* MnTaSe3 (P21/m, no. 11), at 4 gigapascals: HSEsol net magnetization 0.00 μ_B/atom
* W2FeB2 (P4/mbm, no. 127), uniaxial strain ∥ [001]: +1.5%, transverse dimensions constant: TPSS net magnetization 0.36 μ_B/atom
* SrCrO2 (P4/mmm, no. 123), +2% equibiaxial strain in (100): optPBE-vdW net magnetization 0.00 μ_B/atom
* TaFe6Cd (P4/mmm): WC net magnetization 1.53 μ_B/atom
* Cs2NaVClF5 (I4mm), spins ferromagnetic: HSE06 net magnetization 0.20 μ_B/atom
* Pb2FeTaO6 (P4/mmm, no. 123): r2SCAN (remark: not the ground state; doubtful: the k-mesh, or the interpolation on it, may be too coarse) net magnetization 0.49 μ_B/atom
* Ru3Ge (Pm-3m, no. 221): MS2 net magnetization 0.60 μ_B/atom
* MnAg2Sn (Fm-3m, no. 225): optB86b-vdW+SOC net magnetization 1.04 μ_B/atom
* USiS (P4/nmm), +0.8% biaxial strain in the (001) plane: r2SCAN net magnetization 0.75 μ_B/atom
* VPdTe4 (Cm, no. 8): r2SCAN+rVV10 net magnetization 0.18 μ_B/atom
* Mn2Zr2CGe2 (I4/mmm, no. 139): HSEsol net magnetization 0.93 μ_B/atom
* TaCo2Al (Fm-3m, no. 225): PBEsol+SOC (remark: doubtful: the smearing may have much effect on the result) net magnetization 0.48 μ_B/atom; vs experiment: saturation moment per atom = 0.375 μB (L2_1)